Computed values

1. BN [F-43m], Be_B at the perfect screw dislocation, Burgers vector 1/2⟨110⟩, line along ⟨110⟩, lowest-energy core found, one defect per 10.2 Å of dislocation line: r²SCAN dNN(Be), bulk, q = -1 1.65 Å, q_Löwdin(Be), bulk, defect charge -1 1.60 e